DFT results

According to PBEsol on HSE06 geometries, Cu on Zn's site next to Mg on Zn's site in wurtzite ZnO (space group P63mc) (charge 0, spin 1/2, about C1 symmetry, nucleus: Zn with 4 O at 1.96 to 1.99 Å, 3.17 Å from the atom with the most spin) has a quadrupole coupling constant of ⁶⁷Zn of 4.88 MHz and a net spin within the atom's Voronoi cell of 0.004 electrons.